KCu2NbSe4 in Ama2, (010) surface | r2SCAN meta-GGA | surface energy γ: 0.13 J/m2
orthorhombic Au3Mg2Ba in Cmcm | r2SCAN meta-GGA | volume: 24.0 Å^3/atom
triclinic TaZrHf14O32 in P1 | r2SCAN meta-GGA | compression modulus: 216 GPa
monoclinic NaSi in C2/c, (201)-oriented surface | r2SCAN+rVV10 | surface energy γ: 0.43 J/m2
A15 SnTa3, (111)-oriented surface | r2SCAN meta-GGA | WF: 4.10 eV
monoclinic RuMgO4 in P2/c | r2SCAN+rVV10 | maximum magnetic moment on an individual atom: 0.85 μ_B | μ0M: 0.00 T | ferromagnetic stabilization energy relative to the lowest competing magnetic order: -50 meV per magnetic atom
tetragonal Mo5B3 in I4/mcm, (103)-oriented surface | r2SCAN meta-GGA | surface energy γ: 3.27 J/m2
orthorhombic BiInK2 in Pbcm | r2SCAN+rVV10 | theoretical density: 4.62 g/cc | formation energy with respect to competing phases: 9 meV per atom | atomization energy per atom: 2.20 eV per atom | N(EF): 0.12 per eV per atom
tetragonal Zr5Te4 in I4/m, (110)-oriented surface | r2SCAN meta-GGA | Ead of H using r²SCAN: -0.74 eV | Ead of Cl using r²SCAN: -2.00 eV | E_ads(H) − E_ads(Cl) (r2SCAN): 1.27 eV
cubic ZnRuNb6 in Pm-3, (210)-oriented surface | r2SCAN meta-GGA | WF: 4.00 eV
delafossite FeCuO2 in R-3m | r2SCAN+U+rVV10 | modulus of elasticity in shear: 49 GPa | elastic modulus: 134 GPa
MgCd2ZnTe4 in I-4 | rev-vdW-DF2 | volume: 33.4 Å^3/atom
tetragonal Mo5Si3, (101)-oriented surface | DFT (PBEsol) | WF: 4.52 eV
RbAlF4 in P4/mbm, (110) surface | band alignment in G0W0 (on r2SCAN's bands) | IP (G0W0): 10.78 eV | EA (G0W0): -1.64 eV
Sr3Mg2In9 in Immm | r2SCAN meta-GGA | theoretical density: 5.79 g/cc | formation energy with respect to competing phases: 13 meV per atom | atomization energy per atom: 2.61 eV per atom | N(EF): 0.40 per eV per atom
tetragonal Zn9Pd2La in I4_1/amd | r2SCAN meta-GGA | theoretical density: 8.12 g/cc | formation energy with respect to competing phases: -11 meV per atom | atomization energy per atom: 2.54 eV per atom | N(EF): 0.46 per eV per atom
orthorhombic CoY2C in Immm | r2SCAN+rVV10 | theoretical density: 5.10 g/cc | formation energy with respect to competing phases: 48 meV per atom | atomization energy per atom: 5.64 eV per atom | N(EF): 0.58 per eV per atom
tetragonal Zn4Ir in I4/m | DFT (PBEsol) | formation enthalpy: -0.18 eV per atom
weberite-type TaY3O7 in C222_1 | HSE06 hybrid DFT | net spin moment: 0.00 μB/atom
rhombohedral ScBi3O6 in R-3 | HSE06 hybrid DFT | theoretical smallest direct band-gap energy Eg,dir: 3.32 eV
tetragonal Pt2NiCo in P4/mmm, (100)-oriented surface | r2SCAN meta-GGA | surface energy γ: 2.12 J/m2
cubic Al3Ta in Pm-3m | r2SCAN meta-GGA | theoretical density: 6.94 g/cc | formation energy with respect to competing phases: 178 meV per atom | atomization energy per atom: 4.87 eV per atom | N(EF): 0.52 per eV per atom; vs experimental value: Al3Ta (DO22, I4/mmm): cohesive energy = 4.79 eV per atom (derived from heat of formation); Al3Ta (I4/mmm): density = 7.02 g/cm³ (given as specific gravity)
monoclinic Ir2S7 in P2_1/m | r2SCAN+rVV10 | formation enthalpy: -0.38 eV per atom
Mg7In5 in P4/mmm | r2SCAN meta-GGA | theoretical density: 4.56 g/cc | formation energy with respect to competing phases: 11 meV per atom | atomization energy per atom: 2.12 eV per atom | N(EF): 0.38 per eV per atom
tetragonal V7IrSr16O32 in P4/mmm | r2SCAN+U | modulus of elasticity in shear: 80 GPa | elastic modulus: 201 GPa
cubic Cr4AlAgSe8 in F-43m | r2SCAN meta-GGA | net spin moment: 0.86 μB/atom
orthorhombic NbBi3O7 in C222_1, interstitial O | the study of a defect (r2SCAN, against HSE06's band edges) | defect formation enthalpy at mid-gap EF under the growth conditions most favourable to the defect: -0.05 eV | midgap interstitial formation energy E_form relative to the elemental phase: -1.15 eV
triclinic CNS2F5 in P-1 | DD-RSH-CAM | theoretical electronic band gap: 7.02 eV
Ir2Si in Pnma, (001) surface | DFT-LDA | WF: 5.31 eV
monoclinic MgSiAsP in Cc | HSE06 hybrid DFT | formation enthalpy: -0.45 eV per atom
tetragonal CdMgTe2 in P-4m2 | HSE06 hybrid DFT | volume: 34.6 Å^3/atom
BiMg4Ga7Sn4N16 in I-4, (102) surface | r2SCAN meta-GGA | surface energy γ: 1.86 J/m2